DFT results

Crystal, Space group, System, Theory, Result, observed
Mn3Ir, I4/mmm, biaxially strained by +1.2% in the (001) plane, GGA-PBEsol, computed band gap 0.00 eV, "unstrained Mn3Ir (L12 (AuCu3 type), Pm-3m): band gap = 0 eV (metallic, no gap)"
HgGaSbSe, R3m, -, PBEsol+D3(BJ), lowest optical-branch frequency at the BZ center (negative for an imaginary mode) 26.28 cm^-1, -